DFT results

| formula | space group | case | theory | remark | specific surface energy [J m⁻²] |
|---|---|---|---|---|---|
| SnTa8(2-1-13) | R-3, #148 | - | DFT (r2SCAN) | - | 2.38 |
| Nb4Bi5KO18(151) | Cm, #8 | - | DFT (r2SCAN) | - | 0.83 |
| AgCdAlTe3 | I-42d | (110) surface | r2SCAN+rVV10 | - | 0.41 |
| Co5Ti(111) | Cmmm, #65 | - | DFT (r2SCAN) | - | 2.62 |
| Nb5Te4 | I4/m | (110) surface | r2SCAN+rVV10 | - | 0.59 |
| RbMg(CO3)F | P-62m | (10-10) surface | DFT (r2SCAN) | - | 0.68 |
| GaYGe(10-12) | P63/mmc, #194 | - | DFT (r2SCAN) | - | 0.74 |
| Pd5MgSb(100) | P4/mmm, #123 | - | DFT (r2SCAN) | - | 1.43 |
| spinel Rh2CoO4(211) | - | - | DFT (r2SCAN) | may be polar | 1.74 |
| Cd2GeO4(011) | Pnma, #62 | - | DFT (r2SCAN) | perhaps lowered by a distortion | 0.66 |
| Ru2ThSiC(112) | Cmcm, #63 | - | DFT (r2SCAN) | - | 1.73 |
| SnZn8Cu16Ge7S32(111) | P-42m, #111 | - | DFT (r2SCAN) | may be polar | 0.57 |